First-principles data

hydroxylated α-Al2O3(0001) slab carrying 15.3 bridging OH groups per square nanometer of surface, O atom (in C2H6AlO3; bonded to 2 O) of the adsorbed product of the step O-AlMe2* + O3 → O-AlMe(CH2-OOOH)* (earlier: AlMe3 monomer binds at O-H and loses Me as CH4), surface concentration Γ = 0.73 nm⁻² | r²SCAN+rVV10 (remark: the product may have lower forms) | shortest O-O bond distance: 1.44 Å | maximum bond distance r_max(O–O): 1.47 Å | vertical distance above the highest heavy atom of the adsorbate-free surface: 3.1 Å
α-cristobalite SiO2(101) with 4.9 single silanols per nm², O atom (in H3O3Si; bonded to 2 O) of the adsorbed product of the step O-SiH3* + O3 → O-SiH2(OOOH)* (earlier: SiH3(NiPr2) binds at O-H and loses NiPr2 as HNiPr2), coverage 0.61 per nm² | r²SCAN+rVV10 (remark: the product may have lower forms) | shortest O-O bond distance: 1.42 Å | maximum bond distance r_max(O–O): 1.47 Å | vertical distance above the highest heavy atom of the adsorbate-free surface: 2.4 Å
hydroxylated wurtzite ZnO(0001), with 5.6 bridging OH per nm², O atom (in C2H5O3Zn; bonded to 2 O) of the adsorbed product of the step O-ZnEt* + O3 → O-Zn(OOOEt)* (earlier: ZnEt2 binds at O-H and loses Et as C2H6), coverage 0.92 per nm² | r²SCAN+rVV10 (remark: the slab has an unscreened polarization field; the product may have lower forms) | shortest O-O bond distance: 1.42 Å | maximum bond distance r_max(O–O): 1.47 Å | vertical distance above the highest heavy atom of the adsorbate-free surface: 3.4 Å